DFT results

Formula  Space group  Theory  Mass per unit volume [g/cc]  ΔE vs. competing phases [meV atom⁻¹]  E$_{coh}$ [eV/atom]  lab value
Mn2SiO4  Pnma  r2SCAN  4.17  -12  5.63  density = 4113 kg/m³ (tephroite)